{"formula": "bare monoclinic HfO2(-111)", "case": "ordered monolayer of the sulfonic acid C12H26O3S (R-SO3H → RSO3* + H*, R = dodecyl, H* on a surface anion), 2.29 molecules per nm², 1 per cell", "xc": "rev-vdW-DF2", "remark": "this kind of calculation missed its lab check; such tilts were far too large", "off-normal tilt of the molecular chains [degrees]": 67}
{"formula": "MFM capacitor of tetragonal (P4mm) KNbO3 (001) with its VN(001) top and bottom electrodes shorted", "case": "17 cation planes thick, ending in KO, rock-salt VN strained to fit the film, abrupt single-domain model, polarity named as it started", "xc": "PBEsol on r²SCAN+rVV10 geometries", "remark": "not checked against measurements; the film lost most of its polarization as it relaxed; carriers spilled into the film in r2SCAN+rVV10, so barriers and fields reflect a pinned band edge, not the interface; rough, as the potential in the film isn't linear", "out-of-plane electric field in the film (negative when opposite to the polarization) [MV/cm]": -0.1}
{"formula": "(100)-oriented Si slab with a 2×1 reconstruction and every dimer atom singly terminated by H", "case": "one impact of a neutral 25 eV Ar atom, incident along the normal, aimed at a point 0.1 Å from the middle of the widest gap between the top atoms, on a line that passes 1.91 Å from Si 1.2 Å below the top and 0.15 Å from Si 2.5 Å below the top, slab at 0 K, depths below the host's highest atom, negative above it", "xc": "r²SCAN molecular dynamics", "remark": "one trajectory, not a mean", "projectile nearest-neighbour distance after 1.2 fs [Å]": 3.03, "projectile nearest-neighbour distance after 7.1 fs [Å]": 2.81, "projectile nearest-neighbour distance after 13 fs [Å]": 2.74, "projectile nearest-neighbour distance after 19 fs [Å]": 2.80, "projectile nearest-neighbour distance after 25.1 fs [Å]": 2.39, "projectile nearest-neighbour distance after 31.6 fs [Å]": 2.02}
{"formula": "the gas-phase addition MoO2I2 + HCHO → Mo(HCOO)(OH)I2", "xc": "ωB97X-D3(BJ)", "internuclear distance R(H-C) of the ruptured bond in the reaction product [Å]": 3.52, "Mayer bond order between the formerly bonded H and C atoms in the product": 0.00, "length of the new hydrogen–oxygen bond in the reaction product [Å]": 0.97, "MBO(H–O) for the new bond in the product": 0.93, "length of the new carbon–oxygen bond in the reaction product [Å]": 1.24, "MBO(C–O) for the new bond in the product": 1.52}
{"formula": "HfO4Zr", "sg": "Pc", "case": "Al-vacancy pair (AlHf–VO), polar orthorhombic phase, Hf and Zr in alternate (001) planes, charge +2, spin 1/2, on the O site with 2 Hf and 2 Zr at a mean 2.19 Å, about C1 symmetry, nucleus: Al with 6 O at 1.91 to 1.96 Å, part of the defect, 1.94 Å from the atom with the most spin", "xc": "DD-PBE0 on HSE06 geometries", "²⁷Al nuclear quadrupole coupling constant (NQCC) [MHz]": 2.96, "N↑ − N↓ in the atom's Voronoi cell [electrons]": -0.009}
{"formula": "gas-phase reaction Cu(hfac)(CO) → Cu(hfac) + CO", "case": "hfac: hexafluoroacetylacetonato", "xc": "a collision-limit estimate on r²SCAN-D4//PBE0-D3(BJ)", "remark": "not checked against measurements", "log10 of an upper bound on the high-pressure rate constant in s⁻¹ at 200 °C": -4.5, "log10 of an upper bound on the high-pressure rate constant in s⁻¹ at 300 °C": -0.6, "log10 of an upper bound on the high-pressure rate constant in s⁻¹ at 400 °C": 2.1}
{"formula": "AlCp adsorbed on Al/Sc-terminated Al3Sc(111)", "xc": "optB88-vdW//rev-vdW-DF2", "remark": "the same calculation in rev-vdW-DF2 missed its lab check on binding energies", "harmonic free energy of adsorption at 10 Pa and 200 °C [eV]": -0.47, "harmonic free energy of adsorption at 10 Pa and 300 °C [eV]": -0.23, "harmonic free energy of adsorption at 10 Pa and 400 °C [eV]": 0.00}
{"formula": "methylated silica glass (SiCOH) with three Si atoms for every two methyl groups (simulation cell Si27C18O45H54)", "case": "reaction Si-CH3 + H2O → Si-OH + CH4 of one molecule with one Si-CH3 bond, for one 1.84 Å Si–C bond selected for low product energy, attacked Si coordinated by 3 O and 1 C, leaving C by 3 H and 1 Si, at 107°, 112° and 113° to the breaking bond", "xc": "r²SCAN+rVV10", "remark": "not checked against measurements; the glass is a bond-switching model", "energy of the pre-reaction complex relative to the gas-phase molecule and the bare glass [eV]": -0.24}
{"formula": "amorphous Al2O3 between TiN(001) electrodes with 5.2 more O per nm²", "case": "added Y atom (bonded to 7 O at 2.20 to 2.71 Å; 3.6 Å into the amorphous Al2O3 from the electrode's outer plane) at Y on Al's site (3.6 Å into the amorphous Al2O3 from the electrode's outer plane) in a stack", "xc": "LAK ΔSCF on r²SCAN geometries", "remark": "atoms' shifts narrowly missed their lab check; one small model of the interface; the stack has a lower, rebuilt form; includes a wider rearrangement of the stack; atoms move off their sites; the oxide's binding energies are probably too high", "ΔE_B(Y 3d) relative to YF3 vapor (solid referred to the Fermi level, vapor to the vacuum level) [eV]": -7.63}
{"formula": "dissociative ionization of gaseous Nb(SH)5 by electron impact to give Nb(SH)4 + SH⁺ + 2 e⁻", "xc": "PBE0-D3(BJ)//ωB97X-D3(BJ)", "remark": "not checked against measurements", "0 K thermochemical limit for the reaction [eV]": 12.35}
{"formula": "amorphous Al2O3 between W(110) electrodes with 6.2 more O per nm²", "case": "mean line of the regular W atoms inside the electrode in a stack", "xc": "PBEsol ΔSCF on r²SCAN geometries", "remark": "one small model of the interface; the stack has a lower, rebuilt form", "W 4f7/2 core-level binding energy referenced to E_F and calibrated against one experimental peak [eV]": 31.16}
{"formula": "He–S pair (neutral atoms, isolated)", "case": "lowest electronic state found, interaction energy divided by the bare nuclear Coulomb repulsion", "xc": "scalar-relativistic r²SCAN", "remark": "not checked against measurements", "screening function of the repulsive pair potential at 2 Å": 0.00244, "screening function of the repulsive pair potential at 2.2 Å": 0.00135, "screening function of the repulsive pair potential at 2.4 Å": 0.000731, "screening function of the repulsive pair potential at 2.6 Å": 0.000385, "screening function of the repulsive pair potential at 2.8 Å": 0.000199}
{"formula": "SiCl4 adsorbate on a clean InP(110) substrate", "case": "associative (non-dissociative) adsorption at 0.68 nm⁻²", "xc": "rev-vdW-DF2//r²SCAN+rVV10", "remark": "the same calculation in r2SCAN+rVV10 missed its lab check; at best metastable, as a reacted form is lower in r2SCAN+rVV10", "E_slab+ads − E_slab − E_ads,free [eV]": -0.44}
{"formula": "AlN(0001), with NH2 on three in four of the top Al atoms and NH3 on the rest", "case": "reaction NH2* + AcOH → OAc* + NH3 (AcOH = acetic acid), 1.00 nm² cell, gas at 10 Pa", "xc": "transition-state theory on ωB97M-V//r²SCAN+rVV10", "remark": "r2SCAN+rVV10 missed its lab check on sticking probabilities; a lower path may exist; the polar slab has an unscreened field; with estimated vibrations", "base-10 logarithm of the per-site net rate in s⁻¹ at 150 °C, assuming no competing reactions": -27.0, "base-10 logarithm of the per-site net rate in s⁻¹ at 250 °C, assuming no competing reactions": -21.9, "base-10 logarithm of the per-site net rate in s⁻¹ at 350 °C, assuming no competing reactions": -18.4, "base-10 logarithm of the per-site net rate in s⁻¹ at 450 °C, assuming no competing reactions": -15.8}
{"formula": "wurtzite GaN", "case": "(0001) film at +3% biaxial strain", "xc": "DFT (r2SCAN)", "remark": "the same calculation in r2SCAN+rVV10 missed its lab check", "high-frequency dielectric constant perpendicular to the c axis": 5.67, "high-frequency dielectric constant parallel to the c axis": 5.60}
{"formula": "(111) intrinsic stacking fault in a zinc-blende Zn0.833Mg0.167Se random alloy", "case": "segregation not included", "xc": "DFT (r2SCAN)", "increase in separation across the fault, along the fault normal [Å]": 0.015}